Measurements on GeO2 (P42/mnm) find a band gap of 4.68 eV (rutile). According to HSEsol, argutite (GeO₂) has a calculated direct band gap of 3.463 eV. In the lab, unstrained RuS2 (Pa-3) shows a smallest direct gap of 1.85 eV. At the DFT (r2SCAN) level, pyrite-type RuS₂ (+0.75% equibiaxial strain in (001)) shows a calculated direct band gap of 1.168 eV. At the DFT (PBE) level, a two-dimensional crystal of Ga₃TeSeS (+1.5% in-plane biaxial strain) shows a calculated direct band gap of 1.577 eV. At the DFT (PBEsol) level, Sr3HfZr2O9 [P4/mmm] (+2% uniaxial strain along [001], other dimensions held) shows a calculated direct band gap of 3.610 eV. At the r2SCANh level, ordered Hf₀.₅Zr₀.₅SSe [P3m1, trigonal] (-1.2% equibiaxial strain in (0001)) shows a calculated direct band gap of 1.954 eV. At the HSE06@PBE level, HfPbS₃ [Pnma, orthorhombic] (ε_[010] = -0.5%, uniaxial) shows a calculated direct band gap of 2.401 eV. When SnS2 (CdI2 type (C6), P-3m1) at ambient pressure is measured, the smallest direct gap is 2.88 eV (direct transition, optical absorption). At the PBE+D3(BJ) level, 2H-SnS2 [P-3m1] (at 6 GPa) shows a calculated direct band gap of 1.554 eV. According to hybrid DFT (HSE06), ordered Si₀.₅Ge₀.₅ [Pmna, orthorhombic] has a calculated direct band gap of 1.210 eV. At the rVV10 level, GeBi3SbTe7 [P3m1] (-2.25% biaxial strain in the (0001) plane) shows a calculated direct band gap of 0.450 eV. At the GW (G₀W₀@PBE) level, ordered KSnAs₀.₅Sb₀.₅ [P3m1, trigonal] (remark: doubtful: the step to a band edge, which was taken from another method's bands, may not hold here) shows a calculated direct band gap of 0.327 eV. According to hybrid DFT (HSE06), ordered Cd₀.₅Zn₀.₅O [P3m1, trigonal] (-1.5% equibiaxial strain in (0001)) has a calculated direct band gap of 1.429 eV. At the DFT (PBEsol) level, a two-dimensional crystal of SnTe (remark: doubtful: the k-points may have missed a band edge, or a crossing of bands) shows a calculated direct band gap of 0.654 eV.